Computed values

orthorhombic Bi2Sn2Ca [Cmcm], neutral native Bi interstitial, supercell size: 30 atoms
functional: LDA
density of states within about 0.4 eV of the Fermi level: 0.505 states/eV per atom

TaNbCN [P3m1], O substituting for N (site 3 of 3), 1 in 12
functional: r²SCAN+D3(BJ)-ATM
density of states within about 0.4 eV of the Fermi level: 0.350 states/eV per atom

orthorhombic GaAg2Ca [Pnma], (1 0 0)-oriented surface, slab thickness = 11.6 Å
functional: r2SCAN
mean distance to the nearest neighbour: 2.740 Å
distance between the film's outermost nuclei: 10.89 Å
shortest distance between two atoms: 2.615 Å

cubic MoCs2Br6 [Fm-3m]
functional: PBEsol+DMFT
largest lasting moment of a d shell in the paramagnet: 1.899 μB
largest instantaneous moment of a d shell: 2.333 μB